We ran HSE on a complex of an O-site vacancy and a Ti-on-Hf substitution in monoclinic HfO2 (charge +1, spin 1/2, on the O site with 3 Hf at a mean 2.08 Å, about C1 symmetry, nucleus: Hf with 7 O at 2.06 to 2.27 Å, 3.32 Å from the atom with the most spin) (remark: hardly checked against measurements for such a metal; the isotropic part lacks core polarization) and found that its ¹⁷⁷Hf A-tensor eigenvalue of smallest magnitude is 10.1 MHz, its principal component of A(¹⁷⁷Hf) with the second-largest magnitude is 10.7 MHz and its ¹⁷⁷Hf A-tensor eigenvalue of largest magnitude is 11.6 MHz.